Fe3Ge (Pm-3n), neutral vacancy on the Fe sublattice (V(Fe)), simulation box of 32 atoms by PBEsol => density of states within about 0.4 eV of the Fermi energy 0.814 states/eV per atom, spin polarisation of the electronic states near the Fermi level -12.19 %, total magnetic moment per cell 50.86 μB, largest on-site spin moment 2.392 μB
CuSn2 (Pnma) by PET-OMAD-S (machine-learned potential) => average volume per atom 20.8 Å3/atom
In5Al2N3As4 (R3m), substitutional Zn impurity at the In site (Zn(In)) (site 5 of 5), substitution level 1/15 by SG4 => density of states within about 0.4 eV of the Fermi energy 0.096 states/eV per atom
FeB-type zirconium monogermanide, (110) face, film thickness 6.8 Å by BEEF-vdW (remark: doubtful: it includes the strain energy of another functional's geometry) => surface energy σ 1.49 J/m^2
Sr5AgZn4 (P4/mmm), (101) surface, 14.9 Å film by PBEsol => E_vac − E_F 3.06 eV
CrMoCN (P3m1), (11-20) face, film thickness 4.2 Å by HSE06 => density of states within about 0.2 eV of the Fermi energy 0.400 states/eV per atom
MgYAu2 (P4/mmm) by MACE-MPA-0 (machine-learned potential) => average volume per atom 20.8 Å3/atom
Fe3SnGe (R-3m), (10-11) face, film thickness 12.7 Å by PBEsol => E_vac − E_F 4.60 eV